Simulation summary

formula, space group, case, functional, remark, result, measured
Hf2V, P-3m1, on the lattice of Hf2Ta, DFT (LDA), -, "near-Fermi-level density of states (DOS, window half-width ≈ 0.2 eV) 1.525 states/eV per atom", -
monoclinic Ni2ZrGeN4, No. 8, -, optB88-vdW, -, "near-Fermi-level density of states (DOS, window half-width ≈ 0.2 eV) 0.430 states/eV per atom", -
Co2PtNi5, P4/mmm, -, AM05, -, "near-Fermi-level density of states (DOS, window half-width ≈ 0.2 eV) 1.455 states/eV per atom; spin polarisation of the electronic states near the Fermi level -75.38 %; largest atomic spin magnetic moment 1.748 μB", -
rhombohedral magnesium iridium arsenide (MgIrAs2), No. 160, at 6 GPa, DFT-PBE, -, "near-Fermi-level density of states (DOS, window half-width ≈ 0.2 eV) 0.500 states/eV per atom; average vF 5.142 10⁵ m/s", -
tetragonal ZrNbCN, No. 123, +1.2% biaxial strain in the (001) plane, DFT-r2SCAN, -, "near-Fermi-level density of states (DOS, window half-width ≈ 0.2 eV) 0.351 states/eV per atom; average vF 8.149 10⁵ m/s", -
trigonal Hf3S2Se3Te, No. 156, +2.4% biaxial strain in the (0001) plane, PBE+SOC, -, "near-Fermi-level density of states (DOS, window half-width ≈ 0.2 eV) 0.114 states/eV per atom", -
cubic KSbP2, No. 227, -, DFT-PBEsol, -, "near-Fermi-level density of states (DOS, window half-width ≈ 0.2 eV) 0.868 states/eV per atom", -
tetragonal bismuth iron aluminum oxide (Bi2FeAlO6), No. 87, -, LAK, -, "near-Fermi-level density of states (DOS, window half-width ≈ 0.2 eV) 0.464 states/eV per atom; spin polarisation of the electronic states near the Fermi level -100 %; largest atomic spin magnetic moment 0.852 μB", -
SnAg2Cu, Fm-3m, at 12 GPa, DFT-r2SCAN, -, "near-Fermi-level density of states (DOS, window half-width ≈ 0.2 eV) 0.202 states/eV per atom", -
monoclinic ordered NiSi0.25Ge0.75, No. 6, -2.25% biaxial strain in the (010) plane, DFT-PBE, -, "near-Fermi-level density of states (DOS, window half-width ≈ 0.2 eV) 0.264 states/eV per atom", -
cubic TlSrHg2 intermetallic, No. 225, on the lattice of NaSrHg2, DFT-r2SCAN, -, "near-Fermi-level density of states (DOS, window half-width ≈ 0.2 eV) 0.535 states/eV per atom; average vF 8.613 10⁵ m/s", -
monoclinic IrPdNi2Si2Ge2, No. 6, -, DFT (LDA), -, "near-Fermi-level density of states (DOS, window half-width ≈ 0.2 eV) 0.300 states/eV per atom", -
hexagonal tungsten tantalum selenide (WTaSe4), No. 187, -, DFT-PBEsol, -, "near-Fermi-level density of states (DOS, window half-width ≈ 0.2 eV) 0.439 states/eV per atom", -
orthorhombic MnCoPd2 intermetallic, No. 47, "+1% uniaxial strain along [001], other dimensions held", WC, -, "near-Fermi-level density of states (DOS, window half-width ≈ 0.2 eV) 0.859 states/eV per atom; average vF 3.007 10⁵ m/s; spin polarisation of the electronic states near the Fermi level -63.33 %; largest atomic spin magnetic moment 3.769 μB", -
trigonal PbWS3Se, No. 156, at 3 GPa, DFT-r2SCAN, -, "near-Fermi-level density of states (DOS, window half-width ≈ 0.2 eV) 0.562 states/eV per atom", -
tetragonal NiFe intermetallic, No. 129, "+2% biaxial strain in the (110) plane, other dimensions held", vdW-DF, -, "near-Fermi-level density of states (DOS, window half-width ≈ 0.2 eV) 0.908 states/eV per atom; average vF 3.038 10⁵ m/s; spin polarisation of the electronic states near the Fermi level -59.75 %; largest atomic spin magnetic moment 2.655 μB", "unstrained Fe0.5Ni0.5 (alloy, Fm-3m): ordered moment = 2.54 μB (single crystal, for Fe, 300 K, disordered, neutron scattering)"
FeNiO4, -, sheet, DFT-PBEsol, -, "near-Fermi-level density of states (DOS, window half-width ≈ 0.2 eV) 0.355 states/eV per atom; spin polarisation of the electronic states near the Fermi level -100 %; largest atomic spin magnetic moment 1.697 μB", -
hexagonal tantalum zirconium ruthenium nitride (TaZrRuN3), No. 174, -, DFT-r2SCAN, -, "near-Fermi-level density of states (DOS, window half-width ≈ 0.2 eV) 0.536 states/eV per atom", -
tetragonal MnFeNi6 intermetallic, No. 123, -, BLYP, -, "near-Fermi-level density of states (DOS, window half-width ≈ 0.2 eV) 0.716 states/eV per atom; spin polarisation of the electronic states near the Fermi level -40.14 %; largest atomic spin magnetic moment 3.391 μB", -
tetragonal PtNi4Al5 intermetallic, No. 123, -, rev-vdW-DF2, -, "near-Fermi-level density of states (DOS, window half-width ≈ 0.2 eV) 0.410 states/eV per atom", -
PtTe2, P-3m1, -, rev-vdW-DF2, -, "near-Fermi-level density of states (DOS, window half-width ≈ 0.2 eV) 0.419 states/eV per atom; average vF 5.254 10⁵ m/s", -
orthorhombic lead silicide (Pb2Si), No. 44, -1.5% uniaxial strain along [100], DFT-r2SCAN, -, "near-Fermi-level density of states (DOS, window half-width ≈ 0.2 eV) 0.170 states/eV per atom; strain energy 1.081 meV atom⁻¹; uniaxial normal stress (compression negative) -0.559 GPa", -
tetragonal P2Pd, No. 139, -, PBE+D3(BJ), -, "near-Fermi-level density of states (DOS, window half-width ≈ 0.2 eV) 0.521 states/eV per atom; average vF 5.421 10⁵ m/s", -
cubic NiSiAs, No. 216, -, DFT (LDA), -, "near-Fermi-level density of states (DOS, window half-width ≈ 0.2 eV) 0.575 states/eV per atom; average vF 5.881 10⁵ m/s", -
BaAg2O2, P-3m1, -, DFT-PBEsol, doubtful, "near-Fermi-level density of states (DOS, window half-width ≈ 0.2 eV) 0.057 states/eV per atom", -
hexagonal lead antimonide (PbSb), No. 191, -, r2SCAN+rVV10, -, "near-Fermi-level density of states (DOS, window half-width ≈ 0.2 eV) 0.535 states/eV per atom; average vF 13.61 10⁵ m/s", -
monoclinic tin carbide (SnC), No. 8, -, PW91, doubtful, "near-Fermi-level density of states (DOS, window half-width ≈ 0.2 eV) 0.337 states/eV per atom", -
trigonal SnSi2Ge3, No. 156, -2% uniaxial strain along [0001], DFT-PBEsol, -, "near-Fermi-level density of states (DOS, window half-width ≈ 0.2 eV) 0.048 states/eV per atom; strain energy 4.138 meV atom⁻¹; uniaxial normal stress (compression negative) -2.768 GPa", -
tetragonal lanthanum copper titanium oxide (La2CuTiO6), No. 123, at 6 GPa, DFT-PBE, -, "near-Fermi-level density of states (DOS, window half-width ≈ 0.2 eV) 0.166 states/eV per atom", -
L12 Ni3Fe, -, -, DFT (LDA), -, "near-Fermi-level density of states (DOS, window half-width ≈ 0.2 eV) 0.780 states/eV per atom; average vF 2.776 10⁵ m/s; spin polarisation of the electronic states near the Fermi level -59.57 %; largest atomic spin magnetic moment 2.701 μB", "ordered moment = 2.97 μB (Cu3Au type (L1_2), for Fe, 298 K, neutron diffraction and magnetization)"
tetragonal ordered Sn0.6Ge0.4, No. 127, -0.5% uniaxial strain along [110], DFT (LDA), -, "near-Fermi-level density of states (DOS, window half-width ≈ 0.2 eV) 0.468 states/eV per atom; strain energy 0.176 meV atom⁻¹; uniaxial normal stress (compression negative) -0.261 GPa", -
W, Pm-3n, -, DFT-r2SCAN, -, "near-Fermi-level density of states (DOS, window half-width ≈ 0.2 eV) 0.270 states/eV per atom; E − E_fcc -448.9 meV atom⁻¹", -